DFT results

With r2SCAN, we obtain for Ba4Zn3Al4Si16 (space group P-43n) an atomic volume of 22.0 Å³ per atom.
With r2SCAN, we obtain for Sc2Zr6N7 (space group Fm-3m) a G of 141 GPa and a Young's modulus of 351 GPa.
With r2SCAN+rVV10, we obtain for Tl2Se (space group #164) an atomic volume of 31.5 Å³ per atom.
Calculations on PdOsO4 (space group Cmmm) with r2SCAN yield a largest atom-resolved magnetic moment of 0.35 μB, a net magnetization of 0.00 T, a Fermi-level spin polarization magnitude of 0.00 % and a ferromagnetic stabilization energy relative to the lowest competing magnetic order of -9 meV per magnetic atom.